Computed values

Compound  Symmetry  Theory  Result
V3IrPt2  Imma  DFT (r2SCAN)  mean Bader basin volume (V) 9.6 Å³; mean Bader basin volume (Ir) 18.3 Å³; mean Bader basin volume (Pt) 18.5 Å³
Mg2NiI6  P-31m  r2SCAN+U+rVV10  mean Bader basin volume (Mg) 6.4 Å³; mean Bader basin volume (Ni) 12.8 Å³; mean Bader basin volume (I) 45.1 Å³
Sc2PoS2  Immm  r2SCAN+rVV10  mean Bader basin volume (Sc) 10.8 Å³; mean Bader basin volume (Po) 47.9 Å³; mean Bader basin volume (S) 29.3 Å³
Pd3K2S4  Fddd, no. 70  DFT (r2SCAN)  mean Bader basin volume (K) 22.3 Å³; mean Bader basin volume (Pd) 19.6 Å³; mean Bader basin volume (S) 27.1 Å³
Bi2CaO4  R3m, no. 160  DFT (r2SCAN)  mean Bader basin volume (Ca) 13.3 Å³; mean Bader basin volume (Bi) 19.6 Å³; mean Bader basin volume (O) 17.1 Å³
Zr3Pd4P4  Pm  DFT (r2SCAN)  mean Bader basin volume (Zr) 13.3 Å³; mean Bader basin volume (Pd) 17.5 Å³; mean Bader basin volume (P) 19.0 Å³
Ag7Se  Fm-3m  DFT (r2SCAN)  mean Bader basin volume (Ag) 17.5 Å³; mean Bader basin volume (Se) 20.2 Å³
δ-Ni3Ta  -  DFT (r2SCAN)  mean Bader basin volume (Ta) 12.5 Å³; mean Bader basin volume (Ni) 11.8 Å³
TiCu9  C2/m  DFT (r2SCAN)  mean Bader basin volume (Ti) 9.6 Å³; mean Bader basin volume (Cu) 12.2 Å³
V3Mn2O8  C2/m, no. 12  r2SCAN+U  mean Bader basin volume (Mn) 10.8 Å³; mean Bader basin volume (V) 6.9 Å³; mean Bader basin volume (O) 12.6 Å³
NiRh4Ge2  R-3m  DFT (r2SCAN)  mean Bader basin volume (Ni) 9.6 Å³; mean Bader basin volume (Rh) 16.2 Å³; mean Bader basin volume (Ge) 12.2 Å³
PtCo2W  I-4m2, no. 119  DFT (r2SCAN)  mean Bader basin volume (W) 13.5 Å³; mean Bader basin volume (Co) 10.7 Å³; mean Bader basin volume (Pt) 17.3 Å³
C24H32N2O4  P-1, no. 2  r2SCAN+rVV10  mean Bader basin volume (C) 9.1 Å³; mean Bader basin volume (H) 6.5 Å³; mean Bader basin volume (O) 14.4 Å³; mean Bader basin volume (N) 15.0 Å³
NbNiIr2  P4/mmm  DFT (r2SCAN)  mean Bader basin volume (Nb) 11.3 Å³; mean Bader basin volume (Ni) 10.8 Å³; mean Bader basin volume (Ir) 17.1 Å³
Mn(AsF6)2  I-42d  r2SCAN+U  mean Bader basin volume (Mn) 9.7 Å³; mean Bader basin volume (As) 5.1 Å³; mean Bader basin volume (F) 14.4 Å³
cubic Laves phase Al2Er  -  DFT (r2SCAN)  mean Bader basin volume (Er) 17.6 Å³; mean Bader basin volume (Al) 20.6 Å³
Ni8Mn  I4/mmm, no. 139  DFT (r2SCAN)  mean Bader basin volume (Mn) 9.8 Å³; mean Bader basin volume (Ni) 10.9 Å³
Ag2Sr  Imma, no. 74  DFT (r2SCAN)  mean Bader basin volume (Sr) 20.5 Å³; mean Bader basin volume (Ag) 28.0 Å³
C4H4ClNOS  P2_1/c, no. 14  r2SCAN+rVV10  mean Bader basin volume (C) 8.9 Å³; mean Bader basin volume (H) 5.6 Å³; mean Bader basin volume (O) 16.5 Å³; mean Bader basin volume (N) 11.0 Å³; mean Bader basin volume (S) 22.9 Å³; mean Bader basin volume (Cl) 29.8 Å³
Pd5Ba2B4  C2/m, no. 12  DFT (r2SCAN)  mean Bader basin volume (Ba) 24.1 Å³; mean Bader basin volume (Pd) 19.0 Å³; mean Bader basin volume (B) 9.3 Å³
HgK2Br2Cl2  Pbam, no. 55  r2SCAN+rVV10  mean Bader basin volume (K) 20.7 Å³; mean Bader basin volume (Hg) 21.1 Å³; mean Bader basin volume (Br) 38.6 Å³; mean Bader basin volume (Cl) 32.1 Å³
PbSrBr2F2  P4mm, no. 99  DFT (r2SCAN)  mean Bader basin volume (Sr) 17.4 Å³; mean Bader basin volume (Pb) 21.5 Å³; mean Bader basin volume (Br) 33.7 Å³; mean Bader basin volume (F) 13.5 Å³
Cu2V3(P5TeO20)(PO4)  P1  r2SCAN+U  mean Bader basin volume (Cu) 11.5 Å³; mean Bader basin volume (V) 7.5 Å³; mean Bader basin volume (P) 2.8 Å³; mean Bader basin volume (O) 14.7 Å³; mean Bader basin volume (Te) 14.8 Å³
AlZnPd2Sc4  R-3m, no. 166  DFT (r2SCAN)  mean Bader basin volume (Sc) 11.6 Å³; mean Bader basin volume (Pd) 27.8 Å³; mean Bader basin volume (Zn) 23.1 Å³; mean Bader basin volume (Al) 22.9 Å³
Mg8RuZn2  C2/m  DFT (r2SCAN)  mean Bader basin volume (Mg) 8.0 Å³; mean Bader basin volume (Ru) 62.1 Å³; mean Bader basin volume (Zn) 42.2 Å³
Bi3Ag2NaS6  C2/m, no. 12  DFT (r2SCAN)  mean Bader basin volume (Na) 9.0 Å³; mean Bader basin volume (Ag) 19.5 Å³; mean Bader basin volume (Bi) 21.7 Å³; mean Bader basin volume (S) 26.7 Å³
ordered Hg0.5Zn0.5S  Pmn2_1, no. 31  DFT (r2SCAN)  mean Bader basin volume (Hg) 24.4 Å³; mean Bader basin volume (Zn) 13.4 Å³; mean Bader basin volume (S) 26.1 Å³
Hf3RhIr2Al3  P-62m  DFT (r2SCAN)  mean Bader basin volume (Hf) 13.4 Å³; mean Bader basin volume (Rh) 29.3 Å³; mean Bader basin volume (Ir) 28.9 Å³; mean Bader basin volume (Al) 8.3 Å³
ordered In0.75Ga0.25P  P-43m, no. 215  DFT (r2SCAN)  mean Bader basin volume (In) 21.3 Å³; mean Bader basin volume (Ga) 15.5 Å³; mean Bader basin volume (P) 28.8 Å³
La2AgMnSe5  Cmcm  DFT (r2SCAN)  mean Bader basin volume (Ag) 20.0 Å³; mean Bader basin volume (La) 21.9 Å³; mean Bader basin volume (Mn) 11.9 Å³; mean Bader basin volume (Se) 28.6 Å³
IrMn2  Pnma, no. 62  DFT (r2SCAN)  mean Bader basin volume (Mn) 11.1 Å³; mean Bader basin volume (Ir) 20.1 Å³
In2PdEu  Cmcm, no. 63  DFT (r2SCAN)  mean Bader basin volume (Eu) 21.0 Å³; mean Bader basin volume (Pd) 23.4 Å³; mean Bader basin volume (In) 24.9 Å³